β-trisilicon tetranitride, substitutional Bi impurity at the Si site, total magnetic moment 1 μB for q = -2 and 0 μB for q = -3 by HISS (remark: it has rearranged away from the named sites) -> mass-weighted structural difference ΔQ = (Σ mi ΔR_i²)^½ between charge states -2 and -3 4.05 amu^½ Å, largest atomic displacement between the -2 and -3 charge states 0.69 Å